Computed values

| Crystal | Case | Functional | Remark | Bond length O-Ti [Å] | Bond length O-Ti (to the adsorbate) [Å] |
|---|---|---|---|---|---|
| hydroxylated anatase TiO₂(001) surface (4.7 terminal OH/nm²) | surface O atom (bonded to Ti, and to Ti of the adsorbate; 0.3 Å above the adsorbate-free surface's top heavy atom) beside the adsorbed product of the step O-Ti(OEt)3* + H2O → O-Ti(OH)(OEt)2* + EtOH (earlier: Ti(OEt)4 monomer binds at O-H and loses OEt as EtOH), surface concentration Γ = 0.78 nm⁻² | r2SCAN+rVV10 | the real surface's full reconstruction is left out; the product may have lower forms | 1.78 | 1.84 |